DFT results

At the HSEsol+SOC level, Al11RuY [P-1] shows a N(E) within ~0.4 eV of EF of 0.345 states/eV per atom.
At the r2SCAN level, Cr substituting for In (6-fold site) in Pt2In3 [P-3m1] (1 in 18) shows a N(E) within ~0.4 eV of EF of 0.261 states/eV per atom, a spin polarization ratio near the Fermi energy of 14.65 %, a total magnetization of the cell of 4.13 Bohr magnetons and a highest spin moment of any atom of 3.780 Bohr magnetons.
According to optB88-vdW, B-site C in Ru2Y2BSi2 [C2/m] (1/4 substitution) has a N(E) within ~0.4 eV of EF of 0.432 states/eV per atom.
According to MS-PBEl, Zr-site Ag (8-fold site) in Mn5Si3-type Zr5Si3 [P63/mcm] (1/20 substitution) has a N(E) within ~0.4 eV of EF of 0.537 states/eV per atom.
At the PBEsol level, GaCuZr [Pnma] shows a N(E) within ~0.4 eV of EF of 0.701 states/eV per atom.
At the optB86b-vdW level, IrCuAl2 [Cmme] shows a N(E) within ~0.4 eV of EF of 0.088 states/eV per atom.
At the HSE06 level, a neutral Sr vacancy in Ga3Ag5Sr2 [P-4m2] (30-atom supercell) shows a N(E) within ~0.4 eV of EF of 0.303 states/eV per atom.
At the r2SCAN+SOC level, a neutral F interstitial defect in Ga2In2N3As [Cm] (32-atom supercell) shows a N(E) within ~0.4 eV of EF of 0.066 states/eV per atom.